Task: estimate the DFT (r2SCAN) result for Ga<sub>2</sub>Ca<sub>3</sub>N<sub>4</sub> (C2/c).
Answer: energy of formation -0.93 eV per atom

Q: What does DFT (r2SCAN) give for Cs2Cu2SnS4 (Fddd)?
A: The share of the lattice thermal conductivity that is tunnelling between modes in r2SCAN at 300 K is 23 %, the mean width of the phonons, as a share of their frequency, in r2SCAN at 300 K is 5.2 %, the lattice thermal conductivity in its best direction at 300 K by the Boltzmann equation in r2SCAN is 0.80 W/(m K), the free path beyond which half of the heat is carried at 300 K by the Boltzmann equation in r2SCAN is 7.4 nm, the mean lattice thermal conductivity with one isotope of each element at 300 K by the Boltzmann equation in r2SCAN is 0.50 W/(m K) and the share of the heat-carrying phonons' scattering that is by four-phonon collisions at 300 K by the Boltzmann equation in r2SCAN is 15 %.

Q: What does DFT (r2SCAN) give for K2PdC2 (P-3m1)?
A: The energy of formation is -0.06 eV per atom.

Task: estimate the DFT (r2SCAN) result for KCsCl<sub>2</sub>F<sub>2</sub> (I4mm).
Answer: electronic permittivity 2.50, lowest optical vibration at Γ 45 cm⁻¹, highest vibration at Γ, with the longitudinal shift 443 cm⁻¹, lowest polar vibration 74 cm⁻¹ and static birefringence 0.70

Q: What does DD-r2SCANH with spin-orbit coupling give for TlF (Pbcm)?
A: The excess of the least direct gap over the band gap by DD-r2SCANH is 0.30 eV.

Task: estimate the r2SCAN+rVV10 with independent particles and HSE06's gap, where absorption reaches 1 per μm result for Rb2Hg3Sn2F12 (C2/m) (remark: by direct transitions alone, 0.10 eV above the indirect gap).
Answer: photon energy at which absorption reaches 1 per μm 3.50 eV

Task: estimate the HSE06+D3 result for SbF<sub>3</sub> (Cmcm).
Answer: net moment 0.00 μB per atom

Q: What does DFT-PBEsol give for Mo<sub>3</sub>Hf<sub>3</sub>GeAs<sub>2</sub> (P-62m)?
A: The density is 11.66 g/cm³ and the states at Fermi level is 0.60 per eV per atom.